Calculated properties

Calculations on La4Ni3O12 in R-3 with r2SCAN+U yield a ΔHf of -2.36 eV per atom.